harmonic transition-state theory on RPBE//rev-vdW-DF2 predicts that the reaction cyclo[CH2CH2CH2CH2CH2CH]* → cyclo[CH2CH2CH2CH2CHCH]* + H* on Mo(321) has a decadic logarithm of the forward rate coefficient in s⁻¹ at 200 °C of 10.4, a decadic logarithm of the forward rate coefficient in s⁻¹ at 300 °C of 10.8, a decadic logarithm of the forward rate coefficient in s⁻¹ at 400 °C of 11.2 and a lg(k_rev/s⁻¹) at 300 °C, site-normalised, unit coverages of 7.6.
harmonic transition-state theory on r²SCAN+rVV10//rev-vdW-DF2 predicts that the reaction (MeCp)* + O* → cyclo[C(CH2)CHCHCHCH]* + OH* on Ru(0001) (remark: the same calculation in rev-vdW-DF2 missed its lab check on barriers) has a log10 of the forward reaction rate per site in s⁻¹ at unit coverages and 200 °C of -0.4, a log10 of the forward reaction rate per site in s⁻¹ at unit coverages and 300 °C of 1.9, a log10 of the forward reaction rate per site in s⁻¹ at unit coverages and 400 °C of 3.5 and a lg(k_rev/s⁻¹) at 300 °C, site-normalised, unit coverages of 3.3.